Computed values

La2Sb (1 1 0) (I4/mmm), terminated by half a plane of La, with LaSb beneath by r2SCAN+rVV10 → γ_surf 1.0 J/m2
polar orthorhombic hafnium dioxide (2 1 0) (Pca21), HfO-terminated, with HfO and O beneath by DFT-r2SCAN → γ_surf 1.6 J/m2
MnAu (1 1 0) (P4/mmm), MnAu-terminated, with MnAu beneath by DFT-r2SCAN → γ_surf 1.2 J/m2
RbH2PO2 (rubidium phosphinate) (Pnma), (1 0 0) facet, H-terminated, with RbPO2 beneath by DFT-r2SCAN → γ_surf 0.2 J/m2
Rh2FeSb (1 0 1) (I4/mmm), terminated by half a plane of Fe, with Rh beneath by DFT-r2SCAN → γ_surf 1.5 J/m2
spurrite Ca5Si2O8(CO3), (0 1 0) facet, terminated by half a plane of Ca4O2, with CaO2, CaO4, O2C, SiO, Ca2Si2O2, SiO, O2C, CaO4, CaO2, Ca4O2 and CaO2 beneath by DFT-r2SCAN → γ_surf 0.8 J/m2
Ag2SiO3 (silver metasilicate) (P212121), (0 1 0) facet, Ag-terminated, with O and AgSi beneath by DFT-r2SCAN → γ_surf 0.8 J/m2
CaZrSi2O7 (C2), (001) surface, ending in half a plane of O over Si by DFT-r2SCAN → γ_surf 1.8 J/m2
Bi3O2S3 (I4/mmm), (118) surface, ending in S over Bi, Bi and O2S2 by r2SCAN+rVV10 → γ_surf 0.6 J/m2
K3(CO3)F (R-3c), (10-14) surface, ending in K over O by DFT-r2SCAN → γ_surf 0.3 J/m2
LaZn2PN4 (1 0 0) (I-42m), terminated by 2 N, with LaZn2P beneath by DFT-r2SCAN → γ_surf 1.8 J/m2
KErTe2 (10-11) (R-3m), terminated by half a plane of K, with Te beneath by r2SCAN+rVV10 → γ_surf 0.6 J/m2
Cs2Li2GeO4 (1 0 1) (P-1), Li-terminated, with 2 Cs beneath by DFT-r2SCAN → γ_surf 0.3 J/m2
HfGe2O6 (C2/c), (110) surface, ending in GeO2 over O by DFT-r2SCAN → γ_surf 0.9 J/m2
Ta4WMn (1 0 0) (P4/mmm), terminated by half a plane of Ta2W, with Ta2Mn beneath by DFT-r2SCAN → γ_surf 3.4 J/m2
Eu3Ag2 (3 1 0) (P4/mbm), Ag-terminated, with 2 Eu beneath by DFT-r2SCAN → γ_surf 0.7 J/m2
CaPtSb (1 0 1) (Pnma), Ca-terminated, with CaPtSb beneath by DFT-r2SCAN → γ_surf 0.8 J/m2
Ba2VO(PO4)2 (1 0 0) (C2/c), O-terminated, with O and Ba beneath by r2SCAN+U → γ_surf 0.4 J/m2
tetra-auricupride (CuAu), (1 0 0) facet, terminated by half a plane of Au, with Cu beneath by DFT-r2SCAN → γ_surf 1.4 J/m2
CsCrP2O7 (0 0 1) (P21/c), O-terminated, with O and Cs beneath by r2SCAN+U → γ_surf 0.6 J/m2
CaRh2P2 (0 0 1) (I4/mmm), terminated by half a plane of Ca, with P beneath by DFT-r2SCAN → γ_surf 1.0 J/m2
UCu4Al8 (1 1 0) (I4/mmm), terminated by half a plane of Cu, with 2 Al beneath by DFT-r2SCAN → γ_surf 1.5 J/m2
froodite (PdBi2), (0 0 1) facet, Bi-terminated, with Bi and Pd beneath by DFT-r2SCAN → γ_surf 0.4 J/m2
YPd2Si2 (0 0 1) (I4/mmm), terminated by half a plane of Y, with Si beneath by DFT-r2SCAN → γ_surf 1.9 J/m2
Ta14AuS2 (0001) (R-3), Ta3S-terminated, with Ta beneath by DFT-r2SCAN → γ_surf 2.5 J/m2
KAs4O6(N3) (P6/mmm), (11-20) facet, terminated by half a plane of O, with KAs4O2N3 beneath by DFT-r2SCAN → γ_surf 0.3 J/m2
PdNF (1 1 0) (P-1), PdNF-terminated, with PdNF beneath by r2SCAN+rVV10 → γ_surf 0.3 J/m2
GaAl3O6 (P-1), (100) surface, ending in 2 O over 2 Al by DFT-r2SCAN → γ_surf 1.7 J/m2
BaCuSF (barium copper sulfide fluoride) (P4/nmm), (1 0 1) facet, S-terminated, with CuF beneath by DFT-r2SCAN → γ_surf 0.5 J/m2
Hf2ZrN2 (0001) (R-3m), Hf-terminated, with N beneath by DFT-r2SCAN → γ_surf 2.6 J/m2
Mg5Zn (1 0 0) (P4/mmm), terminated by half a plane of Mg2Zn, with 3 Mg beneath by DFT-r2SCAN → γ_surf 0.8 J/m2
shandite-type Co3Sn2S2 (10-11), terminated by half a plane of CoSn, with S beneath by DFT-r2SCAN → γ_surf 1.0 J/m2